Simulation summary

| Crystal | Theory | Remark | Thermochemical threshold E<sub>th</sub>(0 K) [eV] |
|---|---|---|---|
| gas-phase dissociative electron attachment e⁻ + Ta(OEt)5 → Ta(OEt)4⁻ + OEt | ωB97M-V//ωB97X-D3(BJ) | not checked against measurements; a structure keeps a stray imaginary mode | 3.66 |